We ran ωB97X-D3(BJ) on the reactant complex of the gas-phase protolysis SnCl4 + CH3C(O)OH → Sn(CH3C(O)O)Cl3 + HCl (singlet) and found that its scissile Sn–Cl bond distance is 2.33 angstrom, its Sn-Cl Mayer bond order (bond broken by the reaction) is 0.88, its scissile H–O bond distance is 0.98 angstrom, its H-O Mayer bond order (bond broken by the reaction) is 0.90, its r_Sn–O (bond formed during the reaction) is 2.36 angstrom and its Mayer bond order of the new Sn–O bond made by the reaction is 0.29.